Rh2BiSb (Pmn21) by r²SCAN+rVV10 => formation energy -0.36 eV per atom